DFT results

Calculations on Ba3LaScS6 (space group R-3c) with r2SCAN+rVV10 yield a highest phonon frequency of 336 cm-1, a highest longitudinal phonon frequency at gamma of 336 cm-1, a mean phonon frequency of 168 cm-1, a Debye temperature of the mean phonon frequency of 322 K, a widest phonon gap of 0 cm-1 and a zero point energy of 31.2 meV/atom.